trigonal HfTiSSe3 [P3m1] (at a pressure of 3 GPa) was studied in LDA (remark: doubtful), where its D(E) averaged from about 0.2 eV below to about 0.2 eV above EF equals 0.229 states/eV per atom. trigonal WMoS2Se2 [P3m1] (-2% [11-20] uniaxial strain) was studied in PBE+D3(BJ), where its direction-averaged hole mass mh (harmonic mean) equals 1.087 m_e, its ΔE vs. the undeformed cell equals 5.131 meV/atom and its stress along the uniaxial loading direction (positive for tension) equals -4.464 GPa.